crystal	symmetry	case	method	remark	result
GaTi4SiC2	P-6m2	-	WC	-	DOS near EF (about ±0.4 eV) 0.377 states/eV per atom
(0 0 1) Al4Pt4Ba surface	I4/m	9.2-Å-thick slab	BEEF-vdW	doubtful	DOS near EF (about ±0.2 eV) 0.536 states/eV per atom
Al3Co2Si	Fd-3m	Pd at the Co position (Pd_Co), 1/8 substitution	LDA	doubtful: it includes the strain energy of another functional's geometry	substitution energy E_sub 0.68 eV
Sr4Bi2O	P21/m	H substituting for O, 1 in 4	sX-LDA	doubtful: a hybrid seldom loses a moment, so this one has probably kept a false state from its start	calculated width of the largest electronic gap close to EF 0.344 eV; calculated E_gap (HOMO-LUMO) 0.000 eV; total magnetic moment per cell 0.000 Bohr magnetons; maximum local spin moment 0.000 Bohr magnetons
Ca6SbP5	P31m	-	HSE06	doubtful: it includes the strain energy of another functional's geometry	formation enthalpy -1.11 eV atom⁻¹
Sn3Au5In6Ag	P1	-	HSEsol	-	DOS near EF (about ±0.4 eV) 0.289 states/eV per atom
AlIn5As4Sb2	P1	neutral Al antisite on the As site (Al_As) (site 2 of 4), relative to the pure elements, supercell of 24 atoms	PBEsol+D3(BJ)	doubtful: it includes the strain energy of another functional's geometry	formation enthalpy 2.14 eV
MgB2F8	C2/m	-	mTASK	-	me* 0.62 m_e
(1 0 1) Zn5CuAg4 surface	P4/mmm	11.5-Å-thick slab	vdW-DF-C09	-	calculated band gap Eg 0.00 eV
Cu2TlCsCl4	I222	-	PBEsol	-	formation enthalpy -0.97 eV atom⁻¹
cotunnite HfO2	Pnma	Cd at the Hf position (Cd_Hf), 1/8 substitution	r2SCAN	-	substitution energy E_sub 10.90 eV
AlAgRuMo5	Pmm2	neutral Mo antisite on the Ag site (Mo_Ag), relative to the pure elements, supercell of 32 atoms	HSE06	doubtful: it includes the strain energy of another functional's geometry	formation enthalpy -1.31 eV
Ti7HfC4N4	R3m	Fe at the Ti position (Fe_Ti) (site 4 of 7), x_Fe = 14.3%	HSE06	-	total magnetic moment per cell 1.024 Bohr magnetons; maximum local spin moment 1.198 Bohr magnetons
(1 1 0) NiInSb surface	F-43m	6.6-Å-thick slab	PBEsol+DMFT	-	largest persistent d-electron local moment in the paramagnet 0.073 Bohr magnetons; maximum instantaneous local moment of a d shell 0.966 Bohr magnetons; quasiparticle mass renormalisation 1.187
(1 0 0) Pb2MgS3 surface	Immm	7.9-Å-thick slab	r2SCAN	-	IP 4.84 eV
TlTaF6	R-3	neutral Tl vacancy, 32-atom cell	HSE06	doubtful: the run may have ended in a false, metastable or unconverged electronic or spin state	calculated width of the largest electronic gap close to EF 3.663 eV; total magnetic moment per cell 0.994 Bohr magnetons; maximum local spin moment 0.213 Bohr magnetons
wurtzite-stannite SnHgAg2Se4	-	Fe at the Ag position (Fe_Ag), 1/8 substitution	PBEsol	doubtful	substitution energy E_sub 0.57 eV
Tl2O	R-3m	neutral vacant Tl site (Va_Tl) (site 1 of 2), 24 atoms/cell	rVV10	doubtful: the moment doesn't fit the electron count, so bands are partly filled on this k-mesh	calculated width of the largest electronic gap close to EF 0.401 eV; calculated E_gap (HOMO-LUMO) 0.000 eV
GaIn3Se4	P-1	Cd at the In position (Cd_In) (site 3 of 3), 1/12 substitution	LDA	doubtful	total magnetic moment per cell 0.000 Bohr magnetons; maximum local spin moment 0.000 Bohr magnetons
(11-20) Hf3N surface	P6322	13.8-Å-thick slab	r2SCAN	-	work function 3.39 eV
Al3PtNb2	P63/mmc	-	r2SCAN+SOC	-	calculated band gap Eg 0.00 eV
(1 0 0) NiSiSe surface	Pca21	8.5-Å-thick slab	LDA	doubtful: it includes the strain energy of another functional's geometry	surface formation energy 1.07 J/m²
Hg3Cd3SeTe5	P3m1	neutral native Se interstitial (Se_i), 36 atoms/cell	r2SCAN	-	displacement d_max of the most displaced host atom 1.635 Å
(1 1 0) Bi2GaIn surface	I-42d	9.2-Å-thick slab	PBEsol	-	electron affinity (EA) 3.94 eV